Simulation summary

CrW₂CN₂ (C2) (at 5 GPa) was studied in PBEsol+SOC, where its DOS within ~0.2 eV of E_F equals 0.468 states/eV per atom, its maximum local spin moment equals 1.030 μB and its maximum absolute m_orb over all atomic sites equals 0.021 μB.
Measurements on ZnSnO3 (R3c) find a band gap of 3.4 eV. Within r2SCANh, LiNbO3-type ZnSnO₃ is found to have a calculated band-gap energy of 2.98 eV.